Formula & Space group & Case & Theory & Result & lab value \\
\hline
Ru$_2$B$_3$ & P6$_3$/mmc & substitutional Au impurity at the Ru site, 1 in 16 & DFT-r2SCAN & substitution energy E$_{sub}$ 4.2 eV & - \\
InHg$_2$Se(010) & C2/m & 10.2 Å film & vdW-DF2 & theoretical bandgap energy 0.3 eV & - \\
WLa$_2$O$_6$ & P2$_1$/c & - & DFT-PBEsol & ΔE$_f$ -3.0 eV per atom & WLa2O6 (phase not stated): formation enthalpy -2807 kJ/mol \\
ZrTi3C2S2 & P3m1 & neutral Zr vacancy, 32-atom cell & AM05 & electronic density of states near the Fermi level (within about 0.4 eV) 0.330 states/eV per atom & - \\